A surface Al atom (bonded to 3 O, and to O of the adsorbate; 0.5 Å above the adsorbate-free surface's top heavy atom) beside reacted EtCOOH (split into C3H5O2 (on Al) and H (on O)) on bare α-Al2O3 (0001) substrate (coverage 0.73 per nm²) was studied in HSE06 ΔSCF on r²SCAN+rVV10 geometries (remark: other products may be lower), where its XPS chemical shift of Al 2p3/2 from the substrate component equals 0.13 eV.